Calculations on Cd replacing In (site 1 of 5) in In₉Cu₁₁ (P2/m, No. 10) (substitution level 1/18) with r²SCAN yield a density of states within about 0.4 eV of the Fermi level of 0.245 states/eV per atom. Calculations on the neutral Li interstitial in AlCl₃ (R3̄, No. 148) (cell size N_atoms = 32) with r²SCAN+D3(BJ) yield a largest shift of a host atom of 0.056 Å. Calculations on a 2D sheet of TaZr₂Se₆ with GGA-PBEsol yield a work function of 5.10 eV. With GGA-PBEsol, we obtain for Cs2Ca2H2Cl3F (Fmmm) a volume of 24.6 Å³ per atom. With r²SCAN+SOC, we obtain for InTi₄GeN₂(112̄0) surface (P6̄m2, No. 187) (film thickness 4.5 Å) a work function of 3.51 eV. With GGA-PBEsol, we obtain for SnSi6C (P3m1) (remark: doubtful: the k-mesh, or the interpolation on it, may be too coarse) a density of states within about 0.4 eV of the Fermi level of 0.172 states/eV per atom. With HSE06, we obtain for Sc₂O(100) surface (I4₁/amd, No. 141) (film thickness 10.9 Å) a density of states within about 0.2 eV of the Fermi level of 0.435 states/eV per atom. Calculations on Ni₂KSb₂P₂ (Immm, No. 71) with r²SCAN yield a calculated band gap of 0.00 eV. Calculations on a neutral Au vacancy (next to 3 Au, 3 In and 6 Pd) in In₂Au₃Pd₄ (C2/m, No. 12) (cell size N_atoms = 36) with GGA-PBEsol yield a density of states within about 0.4 eV of the Fermi level of 0.376 states/eV per atom. With LDA, we obtain for a 2D sheet of Ga₅InSe₅S (Cm, No. 8) (1-layer slab) a mean electron mass of 0.15 electron masses. Calculations on Sn₂AuLi₂(001) surface (I4₁/amd, No. 141) (film thickness 4.9 Å) with HSE06 yield a work function of 3.38 eV. Calculations on AgMgBa(001) surface (Pnma, No. 62) (film thickness 9.0 Å) with r²SCAN+SOC (remark: doubtful: it includes the strain energy of another functional's geometry) yield a surface energy of 0.55 J/m².